Computed values

| Crystal | Space group | Case | Functional | Remark | Result |
|---|---|---|---|---|---|
| H-Ge(111) surface with each top Ge atom singly terminated | - | etch step (*Ge)SiCl3 + H2O(g) → *GeH + SiCl3(OH)(g) (H2O breaking the last Si-Ge back bond), 1.25 nm² cell | r²SCAN+rVV10 | - | bond length d_Ge–H in the product for the bond formed in the reaction 1.54 Å |
| amorphous ternary oxide containing indium and gallium in a mole ratio of 1 to 5 | - | In atom (bonded to 5 O at 2.05 to 2.21 Å), defect-free, quenched sample 8 | r²SCAN with semicore states | such values missed their lab check, which had only other elements; a learned potential made the glass | ¹¹⁵In nuclear quadrupole coupling constant (C_Q) 270 MHz |
| bilayer of a-Al2O3 on top of a-In3GaZn2O8 | - | O vacancy with added S (charge +4; 1.3 Å into the amorphous In3GaZn2O8 from the interface; nearest its centre are S at 0.0 Å, O at 1.6 Å and O at 1.7 Å) in a stack | PBEsol on HSE06 geometries | atoms' shifts narrowly missed their lab check; one small model of the interface; includes a wider rearrangement of the stack; atoms move off their sites; the passivant doesn't stay bonded at the defect | defect-induced initial-state In 3d core-level shift for one atom 3.5 Å from the defect center 1.27 eV; defect-induced initial-state O 1s core-level shift for one atom 3.5 Å from the defect center 0.69 eV; defect-induced initial-state Al 2p core-level shift for one atom 3.5 Å from the defect center 1.14 eV; defect-induced initial-state O 1s core-level shift for one atom 3.7 Å from the defect center 0.95 eV |
| solid C3H9B3Cl9N3Si3 (SMILES Cl[Si](Cl)(Cl)CB1NB(C[Si](Cl)(Cl)Cl)NB(C[Si](Cl)(Cl)Cl)N1) | - | molecular crystal, space group R3c, 2 formula units per primitive cell | rev-vdW-DF2 | this method missed its lab check on differences between like compounds; probably too high, as the crystal has no thermal expansion or disorder | ΔS_sub(298 K, 1 bar) 261 J/(mol K) |
| initially bare TiN(100) with 11.2 O_N substitutions per nm² | - | recoil ejection of Ti from the surface, kick along the outward normal to the Ti atom, which has 5 Ti-O bonds to the surface and lies 0.88 Å below the highest atom, 0.71 nm² cell at 0 K, one trajectory after a recoil of 5.955 eV | r²SCAN molecular dynamics | - | Ti rise (t = 10.56 fs) 0.50 Å; Ti rise (t = 22.78 fs) 1.04 Å; Ti rise (t = 36.54 fs) 1.57 Å; Ti rise (t = 49.93 fs) 2.01 Å; Ti rise (t = 69.58 fs) 2.55 Å; Ti rise (t = 92.04 fs) 3.05 Å |
| exit-channel complex of the gas-phase Rh(CH2CHCH2)(CO)2 + SiCl(CH3)3 → RhCl(CO)2 + Si(CH2CHCH2)(CH3)3 ligand exchange | - | singlet | PBE0-D3(BJ)//ωB97X-D3(BJ) | not checked against measurements | enthalpy at 298 K with respect to the infinitely separated reactants 12.7 kJ/mol |
| C-type Y2O3 | - | Zr atom occupying an Y lattice site complexed with interstitial O, in its lowest form at each charge | r2SCAN meta-GGA | not checked against measurements | E(1-/1+) - E_VBM 0.98 eV; pressure coefficient of the (+1/-1) transition level relative to the valence band maximum 1 meV/GPa; rate of change with pressure of EC − ET for the (+1/-1) level 27 meV/GPa |
| SiGe (F-43m) at 6.25% O occupancy of the Ge site (1.5×10²¹ O atoms per cm³) | - | ordered alloy, periodic array of neutral dopants, at the undoped r2SCAN lattice, site symmetry mm2, no spin-orbit coupling | LAK on r²SCAN geometries | not checked against measurements; the host is distorted throughout the cell; the valence band edge is ill-defined | computed average position of the impurity-derived gap band with respect to the valence band top 0.66 eV; computed in-gap impurity band minimum (energy above the VBM) 0.40 eV; computed E_top − E_VBM for the impurity band in the gap 1.11 eV; occupancy of the in-gap impurity band 0.0 %; O-projected weight of the in-gap impurity band 2 %; weight on the first coordination shell of O of the impurity band (IB) within the bandgap 43 % |
| amorphous In-Ga oxide (In:Ga = 1:1) | - | O atom (neighbours Ga at 1.91 Å (which has 5 O), Ga at 1.93 Å (5 O), In at 2.31 Å (5 O), In at 2.50 Å (6 O); 2.71 Å from the defect) at interstitial H (charge -1; as H on metal; nearest metals In at 1.8 Å, In at 2.1 Å, Ga at 2.7 Å, In at 3.2 Å and Ga at 3.4 Å) | r2SCAN meta-GGA | not checked against measurements; a learned potential made the glass; usually not the lowest form at this charge; includes a lasting rearrangement of the glass; without the cell's charged background, about 0.2 eV higher per unit of positive charge; with the core hole its sign may differ | O 1s XPS binding energy shift (initial-state approximation) referenced to the mean of all O sites in the defect-free film 0.03 eV; initial-state ΔBE(O 1s) vs. the same atom without the defect 0.68 eV |
| cubic GaAs | - | Ga-on-As antisite defect complexed with a N atom occupying an As lattice site, charge -1, Cs symmetry, local vibrational mode: the 3rd highest of 3 | r2SCAN meta-GGA | a nearby empty level may soften the modes too much; the cell may be too small | harmonic wavenumber shift Δν for ¹⁵N-for-¹⁴N substitution at the defect's nitrogen atom -14.0 cm-1 |
| a single Ni adatom at a B step (with a triangular microfacet) of Mg(0001) | - | - | RPBE | the same calculation in r2SCAN+rVV10 missed its lab check on metal adatoms; the adatom is metastable, as it's lower once it enters or rearranges the surface | atomic adsorption energy at the ascending step edge, relative to the free atom (negative if bound) -3.529 eV |
| Si(OEt)4 adsorbed on GaN(0001), with OH on three in four of the top Ga atoms and H2O on the rest | - | coverage 0.95 per nm², intact | ωB97M-V//r²SCAN+rVV10 | not checked against measurements; the slab has an unscreened polarization field; the surface is metastable, as it has a lower form | ΔE_ads (negative means binding) -1.09 eV |
| amorphous ternary oxide containing gallium and zinc in a mole ratio of 1 to 1 | - | Zn atom (with a share of the trapped electrons; neighbours O at 1.94, 1.94 and 2.03 Å; nearest metal Ga at 2.36 Å; 5.75 Å from the defect) at interstitial H (charge -1; as a hydroxyl; nearest metals Ga at 2.4 Å, Zn at 2.5 Å, Zn at 2.5 Å, Ga at 2.8 Å and Ga at 3.0 Å) | r2SCAN meta-GGA | not checked against measurements; a learned potential made the glass; metals trap two of the electrons; without the cell's charged background, about 0.2 eV higher per unit of positive charge; with the core hole its sign may differ | Zn 1s XPS binding energy shift (initial-state approximation) referenced to the mean of all Zn sites in the defect-free film 0.00 eV; initial-state ΔBE(Zn 1s) vs. the same atom without the defect 0.19 eV |
| diffusion of the pair of substitutional As and a vacancy on Si sites along the (131) twin boundary in C54 TiSi2 | - | with a the shortest axis and c the longest | r2SCAN meta-GGA | not checked against measurements | barrier height for diffusive migration along [10-1] 1.69 eV; in-plane diffusion barrier ⊥ [10-1] 1.83 eV; excess migration barrier over bulk for the easiest direction 0.99 eV; migration barrier in the easiest direction minus the bulk's, plus the segregation energy -0.31 eV |
| beta-Si3N4 | P63/m | Pd on Si's site, charge 0, spin 1, about C1 symmetry, nucleus: Si with 4 N at 1.71 to 1.75 Å, 2.89 Å from the atom with the most spin | r²SCAN on HSE06 geometries | the ground state is unsure; the isotropic part lacks core polarization | isotropic ²⁹Si hyperfine parameter A_iso 6.39 MHz; anisotropic ²⁹Si hyperfine constant b (A∥ = a + 2b) -0.48 MHz |
| short-circuited Ru(0001)/ZrO2(111)/Ru(0001) capacitor with a polar Pca2_1 film | - | 6 cation planes thick, hcp Ru strained to fit the film, abrupt single-domain model, polarization counted from cubic fluorite, with 1/2 O added and 1/2 H added for each outermost cation at its top interface, at the bottom electrode | PBEsol with a finer k-mesh on r²SCAN+rVV10 geometries | the same calculation in r2SCAN+rVV10 missed its lab check; includes any change in the interface's bonding | change in electron barrier height on polarisation reversal (pointing away from the electrode minus towards it) -0.17 eV |
| α-cristobalite SiO2(101) with 4.9 single silanols per nm² | - | band of the O-H stretch of hydrogen-bonded OH bonded to Si (one mode per cell) at the reacting site after the step O-HfBr3* + NH3 → O-HfBr2(NH2)* + HBr (earlier: HfBr4 binds at O-H and loses Br as HBr), 1.6 nm² cell | rev-vdW-DF2 | not checked against measurements; the product may have lower forms | IIR per cell (E ⊥ surface) 320 km/mol |
| Ti diffusion along the Σ7(321)[-111] STGB in fcc Rh | - | - | DFT (PBEsol) | the same calculation in r2SCAN missed its lab check | E_segr vs the solute in its ground-state site in bulk Rh (<0 = bound) -0.08 eV |
| wurtzite AlN | P63mc | Ti on Al's site, neutral, 1 unpaired electron, 1e20 defects/cm³ | HSE06 (partly with r²SCAN force constants) + T-matrix and Boltzmann transport | the same calculation in r2SCAN missed its lab check; leaves out scattering by the defect's spin or reorientation | average inverse relaxation time for phonon-defect scattering at 2 THz (force-constant change ΔK only) 0.74 ns⁻¹; average inverse relaxation time for phonon-defect scattering at 3 THz (force-constant change ΔK only) 4.9 ns⁻¹; average inverse relaxation time for phonon-defect scattering at 4 THz (force-constant change ΔK only) 29 ns⁻¹; average inverse relaxation time for phonon-defect scattering at 6 THz (force-constant change ΔK only) 130 ns⁻¹; average inverse relaxation time for phonon-defect scattering at 12 THz (force-constant change ΔK only) 36 ns⁻¹ |
| N,H-codoped polar orthorhombic ZrO2 (Pca2_1) with N on 1.56% and H on 1.56% of the anion sites | - | stress-free, Zr32O62NH cell, single domain, axis 1 the long one and 3 along the polarization as counted from fluorite | r²SCAN+rVV10 | not checked against measurements | e33 -1.45 C/m²; e31 -1.55 C/m²; e32 -1.83 C/m²; e15 -0.24 C/m²; e24 0.68 C/m² |
| V_As near the In0.5Ga0.5As/InP(001) interface, with the In0.5Ga0.5As pseudomorphic | - | 0.8 Å into the In0.5Ga0.5As from interface 1, at a site bonded to 1 Ga + 3 In | TASK | one site in one model; one charge is only metastable; the same calculation in HSE06 missed its lab check | ε(+3/+2) − E_VBM, In0.5Ga0.5As -0.29 eV; ε(+3/+1) − E_VBM, In0.5Ga0.5As -0.51 eV; ε(+2/+1) − E_VBM, In0.5Ga0.5As -0.73 eV |
| V_O with added N near the a-HfO2/a-In3GaZn2O8 interface | - | 2.9 Å into the amorphous In3GaZn2O8 from interface 1 | HSE06 hybrid DFT | one site in one model; includes a wider rearrangement of the stack; its depth differs with its charge; this method missed its lab check | (+4/+3) charge transition level above the VBM of amorphous In3GaZn2O8 1.25 eV |
| InGaZnO4 (amorphous, 6.9 surface OH per nm²) | - | O atom (in C2H6GaO; bonded to H and Ga, and to Ga of the surface; donating an H bond to O) of the adsorbed product of the step O-GaEt2* + H2O → O-GaEt(OH)* + C2H6 (earlier: GaEt3 binds at O-H and loses Et as C2H6), coverage 0.86 per nm² | HSE06 ΔSCF on r²SCAN+rVV10 geometries | its lab check passed, but had no case like this; one small patch, and a learned potential made the glass; the surface is metastable, as it has a lower form; the product may have lower forms | O 1s core-level binding energy (CLBE, from the surface's pre-adsorption vacuum level, aligned to one measured peak) 536.30 eV; O 1s binding energy shift relative to the substrate peak 1.77 eV |
| decomposition of adsorbed TaBr5 to adsorbed TaBr4 and adsorbed Br on silicon-terminated TaSi2(10-12) with 11.8 preadsorbed silicon atoms per square nanometer | - | 1.53 nm² cell | optB88-vdW//rev-vdW-DF2 | the same calculation in rev-vdW-DF2 missed its lab check on clean surfaces' barriers; the clean surface was searched harder than the layer; the top lies below the separated reactants or products | ETS(covered) − ETS(clean), both relative to the gas phase 0.34 eV |
| hydroxylated wurtzite ZnO(0001) (5.6 bridging OH/nm²) | - | surface O atom (bonded to Zn, and to C of the adsorbate; accepting an H bond from O; 0.7 Å above the adsorbate-free surface's top heavy atom) beside reacted HCOOH (split into OH (on Zn) and CHO (on O and Zn)), coverage 0.92 per nm² | r²SCAN ΔSCF on r²SCAN+rVV10 geometries | the slab has an unscreened polarization field; other products may be lower | screening component of the substrate-referenced oxygen 1s binding-energy shift 1.26 eV |
| OH-terminated anatase TiO2(001) (4.7 terminal OH nm⁻²) | - | C atom (in CH3O; bonded to 3 H and O) of the adsorbed product of the step OH* + MeOH → OMe* + H2O, coverage 0.78 per nm² | HSE06 ΔSCF on r²SCAN+rVV10 geometries | not checked against measurements; the real surface's full reconstruction is left out; the product may have lower forms | C 1s BE shift referenced to C with 3 H and one O as bonded neighbours in methanol vapour -0.82 eV |
| Ge vacancy near the SiO2/Si0.5Ge0.5(001) interface (Si0.5Ge0.5 strained to Si) | - | 2.0 Å into the Si0.5Ge0.5 from interface 2, at a site bonded to 1 Ge + 3 Si | HISS | one site in one model; one charge is only metastable; a nearby site is lower; a lower state of another sort isn't counted; the defect moves or rebonds away from this site; includes a wider rearrangement of the stack; not converged with the cell's size; the same calculation in HSE06 missed its lab check | ε(-1/-2) − E_VBM, Si0.5Ge0.5 1.19 eV |
| gas-phase ion-pair formation e⁻ + Sb(NMe2) → Sb⁻ + NMe2⁺ (rearranged) + e⁻ | - | - | CCSD(T)//ωB97X-D3(BJ) | not checked against measurements; a ground state's spin is unsure | thermochemical onset at 0 K 6.55 eV |
| zinc-blende SiGe | - | Co atom occupying a Si lattice site, an ordered alloy, charge 0, spin 1/2, about C3v symmetry, nucleus: Si with 4 Ge at 2.39 to 2.41 Å, 3.97 Å from the atom with the most spin, mean of 3 alike | PBEsol on HSE06 geometries | another electronic state than HSE06's; may be spin-contaminated; the isotropic part lacks core polarization | isotropic ²⁹Si hyperfine parameter A_iso -22.4 MHz; anisotropic ²⁹Si hyperfine constant b (A∥ = a + 2b) -3.38 MHz |
| B on Si's site with added H near the interface of SiO2 on Si(001) (model 2) | - | 0.6 Å into the amorphous SiO2 from interface 1 | HISS | one site in one model; not checked against measurements | passivation reaction energy referenced to molecular H2 (EF at Si mid-gap, negative = exothermic) -0.87 eV |
| As adatom on free-standing monolayer 2H-WSe2 | - | - | HSE06 hybrid DFT | the same atoms are lower as another defect; not checked against measurements | binding energy of the free neutral atom to the sheet (positive if bound) 0.03 eV |
| monoclinic ZrO2 | P21/c | vanadium (V, which isn't a vacancy) on Zr's site, net spin 1 μB at charge 0 and 2 μB at charge -1 | HISS | the carrier changes its orbital on the way; the host also self-traps holes; such barriers missed their lab check, and real ones can be far lower | Marcus hole-capture barrier, q = -1 0.26 eV |